Ga4Sn in R-3m by r2SCAN+rVV10 → energy of formation 0.13 eV/atom
BaLa4Si3O13 in P63 by DFT (r2SCAN) → energy of formation -3.54 eV/atom